Computed values

formula; case; theory; remark; result
interstitial B at the coincidence interface of B20 CoSi(001) with N-terminated TiN(111); one solute atom per 1.15 nm², matched at 6:15 surface cells, rotated by 0°, TiN strained by 1.5% and -2.4%; r2SCAN; "this method missed its lab check; an idealized interface, with no sites tried inside the TiN; r2SCAN probably overstates its magnetism; may not be fully relaxed; the host has moments that may be an artifact; the interface was relaxed in a higher electronic state"; "Rice-Wang embrittlement energy per solute atom, signed negative for embrittlers and positive for cohesion enhancers, solute ending up on the TiN fracture surface -1.22 eV; solute effect on work of separation, ΔW_sep per unit area, solute on the TiN cleavage surface -0.17 J/m^2"
P substituting for Al at the IrAl(110)/Ta-terminated WC-type TaN(0001) coincidence interface; Γ = 1/1.14 atoms/nm², 9:16 interface supercell, twisted by 5.9°, TaN lattice strained -0.4% and -4.2%; r2SCAN; "this method missed its lab check; an idealized interface, with no sites tried inside the TaN; the host has moments that may be an artifact; the conductor would break within itself first"; "Rice-Wang embrittlement energy per solute atom, signed negative for embrittlers and positive for cohesion enhancers, solute ending up on the IrAl fracture surface -0.73 eV; solute effect on work of separation, ΔW_sep per unit area, solute on the IrAl cleavage surface -0.10 J/m^2"
Si-terminated CoSi2(111)/Ta-terminated TaN(0001) (WC type) coincidence interface with Mg on the Co site; Γ = 1/0.86 atoms/nm², 7:12 interface supercell, twisted by 10.9°, TaN lattice strained -2.2% and -2.2%; r2SCAN; "this method missed its lab check; an idealized interface, with no sites tried inside the TaN; the conductor would break within itself first"; "Rice-Wang embrittlement energy per solute atom, signed negative for embrittlers and positive for cohesion enhancers, solute ending up on the TaN fracture surface -1.25 eV; solute effect on work of separation, ΔW_sep per unit area, solute on the TaN cleavage surface -0.23 J/m^2"
Ga at the coincidence interface of Cu(111) with Ta-terminated trigonal Ta2N(0001); one solute atom per 0.72 nm², matched at 13:9 surface cells, rotated by 13.9°, Ta2N strained by -1.2% and -1.2%; r2SCAN; "this method missed its lab check; an idealized interface, with no sites tried inside the Ta2N; the conductor would break within itself first"; "Rice-Wang embrittlement energy per solute atom, signed negative for embrittlers and positive for cohesion enhancers, solute ending up on the Ta2N fracture surface -0.02 eV; solute effect on work of separation, ΔW_sep per unit area, solute on the Ta2N cleavage surface 0.00 J/m^2"
As substituting for Si at the metastable form of the coincidence interface of Si-terminated NiSi2(111) with N-terminated TiN(111); Γ = 1/0.88 atoms/nm², 7:12 interface supercell, twisted by 10.9°, TiN lattice strained -2.8% and -2.8%; PBEsol; "the same calculation in r2SCAN missed its lab check; an idealized interface, with no sites tried inside the TiN; the clean interface may be only metastable; the fracture surfaces are metastable; the conductor would break within itself first"; Rice-Wang embrittlement energy per solute atom, signed negative for embrittlers and positive for cohesion enhancers, solute ending up on the NiSi2 fracture surface -1.39 eV
Pt at the (10-11)[1-210] symmetric tilt grain boundary in hcp Ru; one solute atom per 0.66 nm²; PBEsol; only its sign in r2SCAN was checked against measurements; change in ideal work of separation per segregant atom, Rice-Wang thermodynamic model, segregant at its most favourable site on either fracture surface (negative if embrittling) -0.77 eV
indium at the coincidence-lattice interface of molybdenum (110) with the titanium-terminated (111) face of TiN; Γ = 1/0.98 atoms/nm², 14:13 interface supercell, twisted by 0.8°, TiN lattice strained 0.2% and -2.7%; r2SCAN; "this method missed its lab check; an idealized interface, with no sites tried inside the TiN"; "change in ideal work of separation per segregant atom, Rice-Wang thermodynamic model, segregant on the Mo fracture surface (negative if embrittling) -1.57 eV; change in work of separation per unit area (solute on the Mo fracture surface) -0.26 J/m^2"
Ag solute atom in the Σ9 (114)/[1-10] symmetric tilt GB of face-centred cubic Rh; 1 solute atom per 1.23 nm²; RPBE; "only its sign in r2SCAN was checked against measurements; the fracture surfaces are metastable"; change in ideal work of separation per segregant atom, Rice-Wang thermodynamic model, segregant at its most favourable site on either fracture surface (negative if embrittling) -0.79 eV